DFT results

Calculations on C4MoSi2Ta in P3m1 (at a pressure of 4 GPa) with PBEsol yield a density of states within about 0.2 eV of the Fermi energy of 0.388 states/eV per atom.
With HSE06, we obtain for Nb3Ni2 in P6_3/mmc a density of states within about 0.2 eV of the Fermi energy of 0.771 states/eV per atom, a G_H of 41.69 GPa, a VRH Young's modulus of 116.1 GPa, an elastic stiffness constant C11 of 209.6 GPa, an elastic stiffness constant C12 of 169.9 GPa and an elastic stiffness constant C13 of 149.7 GPa.
With r2SCAN, we obtain for Cu4KS3 in P4/mmm (under biaxial strain of +2% in the (001) plane, other dimensions fixed) a density of states within about 0.2 eV of the Fermi energy of 0.522 states/eV per atom.
With vdW-DF2, we obtain for InPtSi in P4/nmm a density of states within about 0.2 eV of the Fermi energy of 0.330 states/eV per atom.
With v2-sregTM, we obtain for AgAu3Ca2Mg2Zn2 in C2 (at the lattice parameters of Sr2Mg2AgAu3Zn2) a density of states within about 0.2 eV of the Fermi energy of 0.426 states/eV per atom.
With PBEsol, we obtain for Pd2Pt7 in P-31m a density of states within about 0.2 eV of the Fermi energy of 1.818 states/eV per atom.
Calculations on HgS in Pm-3m (on the lattice of PbS) with mBEEF yield a density of states within about 0.2 eV of the Fermi energy of 1.261 states/eV per atom and a ⟨v_F⟩ of 3.347 10⁵ m/s.
Calculations on Al4NbNi3Ru2 in P4mm with WC yield a density of states within about 0.2 eV of the Fermi energy of 0.573 states/eV per atom.